Computed values

Q: What does rev-vdW-DF2 give for the reaction Al(CH3)F* → AlF* + CH3* on Al/Ir-terminated IrAl(110) (remark: this method missed its lab check)?
A: The energy barrier for the surface reaction from the adsorbed initial state is 0.81 eV.